Simulation summary

SCAN run on cubic CsKNb2N4 (space group F-43m) finished: me* = 0.37 m_0
GLLB-SC run on CaAsH (space group R3m) finished: me* = 0.37 m_0